With r2SCAN+rVV10, we obtain for a slab model of the tetragonal Hf0.5Zr0.5O2 (101) surface (P42/nmc, free-standing, 10 cation layers) (indices defined for lattice constants 3.6, 3.6, 5.2 Å, hafnium and zirconium occupying alternate planes, nothing adsorbed) (remark: this method missed its lab check) a percent change in the distance between cation planes 1 and 2 with respect to the bulk (counting inward from each surface and averaging the two) of -1.9 %, a percent change in the distance between cation planes 2 and 3 with respect to the bulk (counting inward from each surface and averaging the two) of -0.2 %, a percent change in the distance between cation planes 3 and 4 with respect to the bulk (counting inward from each surface and averaging the two) of -0.1 %, a percent change in the distance between cation planes 4 and 5 with respect to the bulk (counting inward from each surface and averaging the two) of 0.0 % and a percent change in the distance between cation planes 5 and 6 with respect to the bulk (counting inward from each surface and averaging the two) of 0.1 %.